First-principles data

crystal	system	theory	remark	result
reaction Rh(acac)(CO)* → Rh(acac)* + CO* on Rh(211)	acac: acetylacetonate	RPBE//rev-vdW-DF2	-	reaction barrier measured from the adsorbed reactant 0.51 eV
cleavage of adsorbed SiH2OC(CF3)(CHC(CF3)(O)) into surface-bound hexafluoroacetylacetonate and SiH2 on the (111) face of copper	hfac: hexafluoroacetylacetonate	r²SCAN+rVV10//rev-vdW-DF2	the same calculation in rev-vdW-DF2 missed its lab check	reaction barrier measured from the adsorbed reactant 0.57 eV
formation of Mo(NH3)(CO)4* and CO* from Mo(NH3)(CO)5* on the Mo/N-terminated (001) facet of β-phase Mo2N	-	rev-vdW-DF2	this method missed its lab check; an earlier saddle may be higher; the saddle is mainly another motion than the bond's breaking	reaction barrier measured from the adsorbed reactant 0.49 eV
the reaction SiH3Cl* → SiH3* + Cl* on Si-terminated tetragonal MoSi2(112)	-	optB88-vdW//rev-vdW-DF2	the same calculation in rev-vdW-DF2 missed its lab check	reaction barrier measured from the adsorbed reactant 0.41 eV; Ea,app (from the gas-phase reactant) 0.01 eV
reaction SiH2OC(CH3)(CHC(CH3)(O))* → acac* + SiH2* on Ni/Si-terminated NiSi(010) (axes b < a < c)	acac: acetylacetonate	r²SCAN+rVV10//rev-vdW-DF2	the same calculation in rev-vdW-DF2 missed its lab check	reaction barrier measured from the adsorbed reactant 0.13 eV
bond scission of adsorbed SiClCH3 that gives SiCH3* and Cl* on cobalt (0001)	-	rev-vdW-DF2	this method missed its lab check	reaction barrier measured from the adsorbed reactant 0.05 eV
the reaction BH* → B* + H* on Mo(110) precovered with 23.2 B per nm²	1.12 nm² cell	r²SCAN+rVV10//rev-vdW-DF2	the same calculation in rev-vdW-DF2 missed its lab check on clean surfaces' barriers	reaction barrier measured from the adsorbed reactant 0.15 eV; reverse reaction barrier with respect to separately adsorbed products 0.71 eV; transition-state energy relative to that on the clean surface, both referenced to the gas phase -0.61 eV
splitting of adsorbed Si2H6 into adsorbed SiH3SiH2 and one hydrogen adatom on the silicon-terminated (210) face of HfSi (axis lengths b < c < a)	-	optB88-vdW//rev-vdW-DF2	the same calculation in rev-vdW-DF2 missed its lab check	reaction barrier measured from the adsorbed reactant 0.26 eV; Ea,app (from the gas-phase reactant) -1.35 eV
the reaction CHOH* → COH* + H* on Ru(0001)	-	r²SCAN+rVV10//rev-vdW-DF2	the same calculation in rev-vdW-DF2 missed its lab check; the saddle is mainly another motion than the bond's breaking	reaction barrier measured from the adsorbed reactant 0.14 eV
breakdown of CCHCC already adsorbed on iridium (211) into CCHC* and adsorbed C	-	optB88-vdW//rev-vdW-DF2	the same calculation in rev-vdW-DF2 missed its lab check	reaction barrier measured from the adsorbed reactant 1.52 eV
splitting of chemisorbed CH3CH2C into adsorbed CH3CHC and a hydrogen adatom on Si-terminated C54-type TiSi2(111)	-	rev-vdW-DF2	this method missed its lab check	reaction barrier measured from the adsorbed reactant 0.60 eV
the reaction chain-C6* → CCCCC* + C* on Al-terminated Al3Ti(110)	chain-C6: a chain of bare carbon atoms	optB88-vdW//rev-vdW-DF2	the same calculation in rev-vdW-DF2 missed its lab check; the barrier may be too low, as DFT didn't follow the whole path	reaction barrier measured from the adsorbed reactant 1.25 eV